Computed values

gas-phase ion-pair formation e⁻ + Ti(C5Me5)(OMe)2 → Ti(C5Me5)(OMe)⁺ + OCH3⁻ + e⁻ by PBE0-D3(BJ)//ωB97X-D3(BJ) (remark: not checked against measurements) → thermochemical onset at 0 K 8.39 eV
AlN (space group No. 186), V_Al at the a-type TED, Burgers vector 1/3⟨11-20⟩, line along [0001], glide plane (1-100), core structure: 4 ring, one defect per 10.0 Å of line by DFT-r2SCAN (remark: this method missed its lab check in Si; may include the metastable core's own relaxation) → segregation energy from the bulk (charge state -2) to the dislocation core (charge state -1), Fermi level at mid-gap, sign chosen so that positive means attraction 4.42 eV, dislocation binding energy of the defect with charge +1, positive if attractive 6.03 eV, dislocation binding energy of the defect with charge 0, positive if attractive 4.70 eV, dislocation binding energy of the defect with charge -1, positive if attractive 4.98 eV, dislocation binding energy of the defect with charge -2, positive if attractive 4.65 eV, dislocation binding energy of the defect with charge -3, positive if attractive 4.07 eV